DFT results

[HSE06 hybrid DFT] Ag2Cu2TiTe4 (space group I-42m), -1.5% biaxial strain in the (001) plane: theoretical E_g^dir = 1.783 eV, strain energy = 2.185 meV/atom, average in-plane normal stress (+ tensile, − compressive) = -0.877 GPa